With rev-vdW-DF2, we obtain for the band of the umbrella of CH3 bonded to N (6 modes per cell) at the reacting site after the step N-H* + Hf(NMe2)4 → N-Hf(NMe2)3* + HNMe2 on β-Si₃N₄(10-10) functionalized with NH₂ at 4.5/nm² and NH at 4.5/nm² (cell area 1.3 nm²) (remark: not checked against measurements; the product may have lower forms) an infrared intensity I⊥ (per cell, field perpendicular to the surface plane) of 2.2 km/mol.
Calculations on Zn_2 on a bare (110)-oriented rutile TiO₂ substrate (without surface reaction) with PBEsol (remark: the same calculation in r2SCAN+rVV10 missed its lab check; depends on the slab's thickness) yield a relative energy of the upright or heaped isomer with respect to the flat-lying isomer of 0.62 eV.
With DD-PBE0 on HSE06 geometries, we obtain for a complex of a substitutional Y impurity at the Zr site and a substitutional F impurity at the O site in monoclinic O₂Zr (charge -1, spin 1/2, on the O site with 3 Zr at a mean 2.09 Å, about C1 symmetry, nucleus: Zr with 7 O at 2.05 to 2.29 Å, 5.71 Å from the atom with the most spin) a net spin within the atom's Voronoi cell of 0.009 electrons.
Calculations on the mean spectrum of 8 random O atoms in amorphous In-Ga-Zn-O (In:Ga:Zn = 2:1:1) (quenched, defect-free, sample ID 5, 1 eV broadening applied, energy calibrant: measured ZnO peak) with r2SCAN with a full core hole (remark: not checked against measurements; a learned potential made the glass) yield an O K-edge peak absorption cross section (single peak) of 1.00 Mb.
Calculations on a complex of interstitial Na and a substitutional Al impurity at the Si site in α-quartz O₂Si (P3₂21) (charge +1, spin 1/2, about C1 symmetry, nucleus: O with 1 Si at 1.61 Å and 1 Al at 1.72 Å, 2.52 Å from the atom with the most spin) with r2SCAN on HSE06 geometries (remark: HSE06, which gave the structure, may spread the hole too far; in a test radical the isotropic part was over 25% off the all-electron value) yield a ¹⁷O isotropic hyperfine coupling constant of -30.9 MHz and an axial component of the ¹⁷O hyperfine tensor, (A∥ − A_iso)/2 of -43.0 MHz.
With PBEsol, we obtain for the Cr monomer at an A step (square microfacet) on Ru(0001) (remark: the same calculation in r2SCAN+rVV10 missed its lab check on barriers; functionals disagree on its spin) a terrace hopping barrier, upper terrace of 0.414 eV, a diffusion barrier for hopping along the lower step edge of 0.710 eV, a hopping barrier for interlayer transport down the step, measured from the upper-edge site of 0.650 eV, a step-edge (Ehrlich–Schwoebel) barrier for interlayer hopping, descent saddle minus terrace saddle of 0.491 eV, an Ea for step descent by exchange (initial state at the upper step edge) of 0.451 eV and a saddle-point energy for step descent by exchange relative to the terrace-diffusion saddle point of 0.292 eV.
With PBEsol on r2SCAN+rVV10 geometries, we obtain for a shorted metal-ferroelectric-metal structure of Pca2_1 Hf₀.₅Zr₀.₅O₂(001) with Ti-terminated TiN(111) as top and bottom electrodes (8 cation planes thick, ordered alloy, rock-salt TiN strained to fit the film, abrupt single-domain model, polarization counted from cubic fluorite, with 1 O added for each outermost cation at its top interface, at the bottom electrode) (remark: the same calculation in r2SCAN+rVV10 missed its lab check; a band edge is near the Fermi level in r2SCAN+rVV10, so carriers may spill into the film; electrons in the film probably pin an interface's barrier; includes any change in the interface's bonding) a change in electron Schottky barrier height on polarization reversal (P away from minus toward the electrode) of 0.42 eV.
Calculations on gaseous Mn(OH) (name: hydroxomanganese) with binary-encounter-Bethe (BEB) theory on G0W0 levels//ωB97X-D3(BJ) (remark: not checked against measurements) yield a peak value of the total electron ionisation cross-section Q_ion of 6.31 Å² and an electron energy at the peak of the ionisation cross section of 83 eV.